compound; case; theory; remark; result
hydroxylated α-cristobalite SiO2(101) (single silanols, 4.9 OH/nm²); "C atom (in C8H21N2Sn; bonded to 3 H and N; one of 4 alike) of the adsorbed product of the step O-H* + Sn(tBu)(NMe2)3 → O-Sn(tBu)(NMe2)2* + HNMe2, adsorbate coverage of 0.61 per nm²"; HSE06 ΔSCF on r²SCAN+rVV10 geometries; "its lab check passed, but had no case like this; the product may have lower forms"; binding energy Eb of the carbon 1s level with respect to the vacuum level of the surface without adsorbates (calibrated to one measured line) 291.43 eV
inward hopping of B atoms at the TiSi(210) surface with Si/Ti termination; axes b < c < a, 1.0 B atoms/nm², from its most stable site on the surface to that up to 2.15 Å deep; rev-vdW-DF2; "not checked against measurements; the saddle leads to a state with a displaced host atom; not the effective barrier, as the route passes a lower minimum that would trap the atom"; energy of the saddle point relative to the starting site, without zero-point energy 0.53 eV